Computed values

Q: What does r²SCAN+rVV10 give for Y5IrTe4 (I4/mmm, No. 139)?
A: The incompressibility is 65 GPa.

Q: What does r2SCAN meta-GGA give for MoCoB3 (Cmcm, No. 63)?
A: The incompressibility is 321 GPa.